CsInS2 [R-3m] by DFT-PBEsol -> lowest optical-branch frequency at the BZ center (negative for an imaginary mode) 56.21 cm⁻¹, average κ_L at 300 K 1.845 W m⁻¹ K⁻¹, κ_L (⊥ c, 300 K) 1.884 W m⁻¹ K⁻¹, phonon thermal conductivity along the c-axis at 300 K 1.767 W m⁻¹ K⁻¹, direction-averaged lattice contribution to the thermal conductivity at 300 K with every element isotopically pure 1.846 W m⁻¹ K⁻¹
Ni2LaMgSi2 [No. 164] by DFT-r2SCAN (remark: doubtful) -> ρ_ph(300 K) in the ab plane 32.71 uOhm cm, c-axis electron-phonon resistivity at 300 K 74.91 uOhm cm, electron-phonon coupling constant λ 0.861, electron mean free path (EMFP) at 300 K 3.731 nm
Al3Pd6Nb2Ta [No. 65] by DFT (LDA) -> computed bandgap energy 0.00 eV
CdZnLa2 [No. 25] by DFT-HSE06 -> formation enthalpy -0.34 eV/atom
Ba5SeS3Te [No. 8] by DFT-PBEsol (remark: doubtful) -> electron band mass 0.39 m_0
SnBe2GeP4 [No. 82] by DFT-PBEsol -> formation enthalpy -0.25 eV/atom
ZnHgC4N4Se3S [P1] by DFT-r2SCAN (remark: doubtful) -> m_h* (harmonic average over directions) 2.847 m_0
GeSi6C7 [R3m] by DFT-PBEsol -> m_h* (harmonic average over directions) 0.616 m_0, VRH shear modulus G 180.2 GPa, Young's modulus E in the Hill approximation 423.2 GPa, elastic stiffness constant C11 480.0 GPa, elastic stiffness constant C12 112.5 GPa
InCu3 [No. 221], constrained to the Ag3In lattice by r2SCAN+SOC -> density of states within about 0.2 eV of the Fermi energy 0.346 states/eV per atom, average v_F 10.60 10⁵ m/s
VB2 [No. 166] by DFT-HSE06 (remark: without LO-TO splitting) -> top zone-centre optical mode 1002 cm⁻¹
Sr4AsBiO [I4mm], on the lattice of Sr4PBiO by r2SCAN+D3(BJ) -> ε_∞ (isotropic average) 7.349, zero-frequency electronic refractive index (directional average) 2.711
HfNaKF6 [No. 149] by DD-PBE0 -> computed minimum direct energy gap 13.65 eV
CdHgZn2S4 [P-42m] by DFT-HSE06 -> length of lattice vector a 5.629 Å, lattice parameter c 5.724 Å, calculated density 5.237 g/cm^3, average nearest-neighbour interatomic distance 2.412 Å
cubic antiperovskite Mg3NAs, pressurized to 2.5 GPa by PBEsol0 -> computed minimum direct energy gap 3.000 eV
AgRbAsCl6 [No. 5] by SevenNet-l3i5 (machine-learned potential) -> lowest optical-branch frequency at the BZ center (negative for an imaginary mode) 22.51 cm⁻¹
Al5Ti3 [No. 47] by DFT-r2SCAN -> lowest optical-branch frequency at the BZ center (negative for an imaginary mode) 190.3 cm⁻¹
Y2ScGaN [P4/mmm] by PET-MAD-S 1.6 (machine-learned potential) -> elastic stiffness constant C44 65.34 GPa, Poisson's ratio from the Hill-averaged bulk and shear moduli 0.213, longitudinal sound speed in the polycrystalline material 5.661 km s⁻¹, v_t (polycrystal) 3.417 km s⁻¹, θ_D^el 414.9 K
NbMoCo2 [Cmmm] by DFT-PBEsol -> lowest optical-branch frequency at the BZ center (negative for an imaginary mode) 64.35 cm⁻¹, electron-phonon coupling constant λ 0.641, electron mean free path (EMFP) at 300 K 4.809 nm
In2Si4O11 [No. 2] by r2SCAN+rVV10 -> electron band mass 0.59 m_0
CdSrOTe [No. 186] by vdW-DF2 -> formation enthalpy -1.68 eV/atom
BiNiRbF6 [No. 143] by DFT-r2SCAN -> maximum local spin moment 1.746 μB
RhCo4 [I4/m] by DFT-r2SCAN -> density of states within about 0.4 eV of the Fermi energy 0.828 states/eV per atom, spin polarization ratio near the Fermi energy -64.54 %, maximum local spin moment 2.017 μB
BaSrMgTeO6 [Cm] by DFT-r2SCAN (remark: doubtful) -> electron band mass 0.38 m_0
TiAlO3 [R-3], on the lattice of TiRuO3 by DFT-r2SCAN -> average nearest-neighbour interatomic distance 1.976 Å, average of the 6 shortest interatomic distances from the Al site 1.995 Å
Pt5Au [P4/mmm] by OFR2 -> cell volume per atom 15.4 Å3/atom
Mo2W8NbTa [No. 8] by vdW-DF3-opt2 (remark: doubtful: it includes the strain energy of another functional's geometry) -> alloy formation enthalpy from the Amm2 parent compounds NbW4Mo and TaW4Mo -0.106 meV/atom
NdHI2 [No. 194], [11-20]–[0001] shear strain: +0.75% by HSE06+D3(BJ) (remark: doubtful: the cells may be in different spin or electronic states, so their differences needn't come from the stated change) -> maximum local spin moment 2.924 μB
PdMn2Nb3 [No. 123] by DFT-r2SCAN -> cell volume per atom 15.0 Å3/atom
Zn3CaTe4 [No. 6] by DFT-r2SCAN -> average of the 4 shortest interatomic distances from the Ca site 2.985 Å
ZrScMg [No. 156] by PET-MAD-S 1.6 (machine-learned potential) -> cell volume per atom 23.8 Å3/atom
CS2 [No. 167] by HSE06+D3(BJ) -> cell volume per atom 26.0 Å3/atom
In2Al2PAs3 [No. 12] by DFT-r2SCAN -> computed bandgap energy 0.00 eV